DFT results

compound & case & theory & remark & result \\
\hline
(OH + H)/AlN(10$\bar{1}$0) (one Al-OH bond per top Al, one N-H bond per top N) & Al atom (bonded to 3 Cl, and to O of the surface) of intact adsorbed AlCl3, coverage 1.08 per nm² & r²SCAN ΔSCF on r²SCAN+rVV10 geometries & not checked against measurements; the surface is metastable, as it has a lower form; a bond of the surface opens & Al 2p3/2 binding energy shift relative to Al bonded to 3 Cl in gas-phase AlCl$_3$ -3.63 eV; initial-state contribution to the Al 2p3/2 core-level shift relative to Al bonded to 3 Cl in gas-phase AlCl$_3$ -2.55 eV; final-state effect on the Al 2p3/2 core-electron binding energy shift from Al bonded to 3 Cl in gaseous AlCl$_3$ -1.08 eV \\
hydroxylated α-Al2O3(1-102), with 4.1 terminal OH and 4.1 bridging OH per nm² & surface Al atom (bonded to 5 O, and to Br of the adsorbate; 1.6 Å below the adsorbate-free surface's top heavy atom) beside reacted HBr (split into Br (on Al) and H (on O)), coverage 0.82 per nm² & r²SCAN ΔSCF on r²SCAN+rVV10 geometries & its lab check passed, but had no case like this; other products may be lower & Al 2p3/2 binding energy shift relative to the substrate peak 0.36 eV; Al 2p3/2 CLS in the initial-state approximation, relative to the substrate peak 0.34 eV; ΔBE_final(Al 2p3/2) vs. substrate peak 0.02 eV \\